Simulation summary

| crystal | symmetry | case | theory | remark | result |
|---|---|---|---|---|---|
| ScMnNi2P2 | Pmc21 | (010) surface, 20.6 Å film | PBE | - | density of electronic states g(E) within roughly 0.2 eV on either side of the Fermi level 0.610 states/eV per atom; spin polarization near the Fermi level -10.87 %; maximum site-projected spin moment 3.044 μ_B |
| TiNbCu2 | P2/m | - | PBEsol | - | density of electronic states g(E) within roughly 0.2 eV on either side of the Fermi level 0.818 states/eV per atom |
| ordered GaP0.8As0.2 | Cm | Sn_Ga (site 2 of 5), site fraction 1/15 | PBE | doubtful: it includes the strain energy of another functional's geometry | ΔE_sub 1.70 eV |
| (11-20) α-lithium aluminate surface | - | 4.2 Å thick film | PBE | - | surface formation energy 2.10 J m⁻² |
| Pb4TeSSe2 | I4/mmm | - | PBEsol | - | Hill shear modulus 28.62 GPa; Hill-averaged Young's modulus 72.51 GPa; highest Γ-point phonon frequency of the simulation cell 182.5 cm^-1; polycrystalline Poisson's ratio ν (Hill average) 0.267; polycrystalline longitudinal elastic wave velocity vl 3.319 km/s; S-wave velocity of the polycrystalline material 1.871 km/s |
| AgAl3 | P-6m2 | (11-20) surface, 4.3 Å film | PBEsol | doubtful | density of electronic states g(E) within roughly 0.2 eV on either side of the Fermi level 0.368 states/eV per atom |
| Sn4GeSeTe4 | Cm | Se_Sn⁰ (site 3 of 4), 30-atom supercell, referenced to the pure elements | LDA | doubtful: it includes the strain energy of another functional's geometry | E_f 1.25 eV |
| IrRh4Al5 | P4/m | V_Rh⁰, 30-atom supercell, referenced to the pure elements | r2SCAN+rVV10 | doubtful: it includes the strain energy of another functional's geometry | E_f 2.16 eV |
| Sr2CuO2I2 | - | nanosheet | PBE+D3(BJ) | - | E_vac − EF 6.00 eV |
| BiAsSb2S2Te4 | Cm | - | PBE+D3(BJ) | - | excess enthalpy over a mechanical mixture of C2/m BiSbSTe2 and C2/m AsSbSTe2 -3.610 meV per atom |
| (101) Zr2Rh surface | I4/mcm | 6.3 Å thick film | WC | doubtful: it includes the strain energy of another functional's geometry | surface formation energy 2.07 J m⁻² |
| HgZn7Se8 | Pm | - | SevenNet-l3i5 (machine-learned potential) | - | bulk modulus B 54 GPa |
| TiNi2Al3 | P-3m1 | (10-10) surface, 4.8 Å film | PBE | - | E_vac − EF 4.41 eV |
| CsK3Br4 | Im-3m | S substituting for Br, 1 in 16 | LDA | - | net spin magnetisation per cell 1 μ_B; maximum site-projected spin moment 0.840 μ_B |
| Zn4S3O | Pm-3m | - | PBEsol | - | calculated density 5.410 g/cm3; mean nearest-neighbour distance 2.429 Å; unit-cell edge length a 4.859 Å; mean interatomic distance between oxygen and its 6 nearest neighbouring atoms 2.429 Å; mean interatomic distance between sulfur and its 6 nearest neighbouring atoms 2.429 Å |
| SnGePI | Pmn2_1 | nanosheet, 2 ML | LDA | doubtful: the k-points may have missed a band edge, or a crossing of bands | valence band maximum below the vacuum level 5.45 eV |
| ordered Al0.2Sc0.8N | I4/m | - | vdW-DF-C09 | doubtful: it includes the strain energy of another functional's geometry | E_f -2.23 eV atom⁻¹ |
| (010) ordered Hf0.5Ti0.5Si surface | Pmc2_1 | 5.1 Å thick film | LDA | - | calculated energy gap 0.00 eV |
| ZnTe | F-43m | Sb substituting for Te, 1 in 16 | PBE | doubtful | ΔE_sub 1.46 eV |
| In2GaAlN4 | P3m1 | In_Ga⁰, 32-atom supercell, referenced to the pure elements | LDA | doubtful: it includes the strain energy of another functional's geometry | E_f 0.77 eV |
| (11-20) CoPtSi4 surface | R-3m | 7.8 Å thick film | r2SCAN+rVV10 | - | surface formation energy 1.74 J m⁻² |
| (111) vacancy-ordered double perovskite rubidium hexachloropalladate surface | - | 5.7 Å thick film | r2SCAN | - | valence band maximum below the vacuum level 7.05 eV |
| ordered Sn0.5Ge0.5Se | Pmc2_1 | - | rev-vdW-DF2 | - | V/N 25.4 Å³/atom |
| ordered Mg0.8Zn0.2O | Immm | - | PBEsol | - | harmonic mean of the directional hole effective masses 2.150 m_0; Hill shear modulus 110.7 GPa; Hill-averaged Young's modulus 270.7 GPa; polycrystalline Poisson's ratio ν (Hill average) 0.223; polycrystalline longitudinal elastic wave velocity vl 8.524 km/s |